AlB3N4 (space group P-4m2) was studied in B1WC, where its calculated band gap equals 4.6 eV.
Mg4TeO3 (space group P63mc) was studied in PET-MAD-S 1.6 (machine-learned potential), where its atomic volume equals 16 Å3/atom.